Computed values

Task: estimate the r2SCAN with HSE06 band edges + a hydrogenic model with r2SCAN's band mass result for P on the In site (P_In) in indium nitride (remark: an unsure finite-size correction; this method missed its lab check).
Answer: transition level above valence band (+2/+1) 0.66 eV, transition level below conduction band (+2/+1) 0.02 eV, transition level above valence band (+1/0) 0.67 eV and transition level below conduction band (+1/0) 0.01 eV

Q: What does r2SCAN + Boltzmann transport with a constant relaxation time give for Hf2Ni3Si4 [Cmce] (r2SCAN structure, axes a < c < b) (remark: this method missed its lab check on Hall coefficients for a constant mean free path; a component's sign depends on the scattering that is assumed; so anisotropic that a polycrystal's value can lie far from the mean)?
A: The ordinary weak-field Hall coefficient at 295 K (negative if electron-like) (field along a) is 14.5 ×10⁻¹⁰ m³/C, the ordinary weak-field Hall coefficient at 295 K (negative if electron-like) (field along b) is 2.87 ×10⁻¹⁰ m³/C, the ordinary weak-field Hall coefficient at 295 K (negative if electron-like) (field along c) is 1.56 ×10⁻¹⁰ m³/C and the ordinary weak-field Hall coefficient at 295 K (negative if electron-like) (averaged over directions) is 6.30 ×10⁻¹⁰ m³/C.